First-principles data

| Compound | Symmetry | Theory | Mean distance between the bismuth site and the 4 closest atoms [Å] |
|---|---|---|---|
| In5GaAs2Bi4 | C2 | r2SCAN meta-GGA | 2.883 |